DFT results

At the transition-state theory on optB88-vdW//r2SCAN+rVV10 (no better than guessing on published processes) level, the initial uptake of bis(ethylcyclopentadienyl)ruthenium after the inhibitor 3-hexyne (100 Pa; a full layer wherever it stays) on bare Cu(111) versus methylated amorphous SiO2 (a model of SiOCH), with 2.8 Si-CH3 and 1.4 OH per nm² (precursor at 10 Pa) (remark: r2SCAN+rVV10 missed its lab check on sticking probabilities; first steps on ideal surfaces, not a film's selectivity; one patch of a glass that a learned potential made; the limits are for a further step that takes 1 s or no time; the slab may have a lower form; this approach missed its lab check on selectivity; uptake on Cu(111) is rough; uptake on SiOCH may be too high) shows a log10 uptake-rate ratio, Cu(111) over SiOCH, at 150 °C (lower bound) of 9.4, a log10 uptake-rate ratio, Cu(111) over SiOCH, at 250 °C (lower bound) of 9.8, a log10 uptake-rate ratio, Cu(111) over SiOCH, at 350 °C (lower bound) of 7.6, an upper bound of log_10(r_Cu(111)/r_SiOCH), r = uptake rate, at 150 °C of 18.1, an upper bound of log_10(r_Cu(111)/r_SiOCH), r = uptake rate, at 250 °C of 13.2 and an upper bound of log_10(r_Cu(111)/r_SiOCH), r = uptake rate, at 350 °C of 10.4.